Simulation summary

crystal	space group	system	theory	remark	result
Hf₂N₂S	Immm, #71	free carriers (electrons)	HSE06 with spin–orbit coupling	-	peak thermoelectric power factor per relaxation time at 300 K for a thermopower magnitude of 100 μV/K or more 13 ×10¹⁰ W/(m K² s)
LaAgSb2	P4/nmm	electrons	r2SCAN with spin–orbit coupling	The undoped crystal's own electrons and holes change the coefficient by 10 μV/K or more up to 10²¹ per cm³ at 300 K, up to 10²¹ at 600 K and up to 10²¹ at 900 K, and the second set's often at heavier doping and lower temperature too. Those values, of which some even have their sign reversed, hang on the overlap, and on giving electrons and holes the same relaxation time. r2SCAN can close a real gap	max. power factor/τ (T = 300 K) 12 ×10¹⁰ W/(m K² s); max. power factor/τ (T = 600 K) 27 ×10¹⁰ W/(m K² s); max. power factor/τ (T = 900 K) 29 ×10¹⁰ W/(m K² s)
CuInSe2	P-4m2	holes	HSE06 with spin–orbit coupling	-	peak thermoelectric power factor per relaxation time at 300 K for a thermopower magnitude of 100 μV/K or more 6.6 ×10¹⁰ W/(m K² s)
X2-scandium monosilicate	C2/c, #15	p-type carriers	r2SCAN with spin–orbit coupling	-	max. power factor/τ (T = 600 K) 13 ×10¹⁰ W/(m K² s); max. power factor/τ (T = 900 K) 15 ×10¹⁰ W/(m K² s)
SrBaGe	Pnma, #62	free carriers (electrons)	HSE06 with spin–orbit coupling	-	max. power factor/τ (T = 600 K) 7.9 ×10¹⁰ W/(m K² s); max. power factor/τ (T = 900 K) 17 ×10¹⁰ W/(m K² s)
scandium dihydrogen phosphate	R3c, #161	free carriers (electrons)	r2SCAN with spin–orbit coupling	The electrons are so heavy that they may hop rather than move in bands, which the calculation assumes	max. power factor/τ (T = 300 K) 10 ×10¹⁰ W/(m K² s); max. power factor/τ (T = 600 K) 8.9 ×10¹⁰ W/(m K² s); max. power factor/τ (T = 900 K) 8.1 ×10¹⁰ W/(m K² s)
57R-carborundum	R3m, #160	free carriers (electrons)	r2SCAN with spin–orbit coupling	-	peak thermoelectric power factor per relaxation time at 300 K for a thermopower magnitude of 100 μV/K or more 4.3 ×10¹⁰ W/(m K² s); peak thermoelectric power factor per relaxation time at 600 K for a thermopower magnitude of 100 μV/K or more 28 ×10¹⁰ W/(m K² s)
Cu₃K₃As₂	R3̄m, #166	p-type carriers	HSE06 with spin–orbit coupling	-	max. power factor/τ (T = 300 K) 27 ×10¹⁰ W/(m K² s); max. power factor/τ (T = 600 K) 46 ×10¹⁰ W/(m K² s); max. power factor/τ (T = 900 K) 54 ×10¹⁰ W/(m K² s)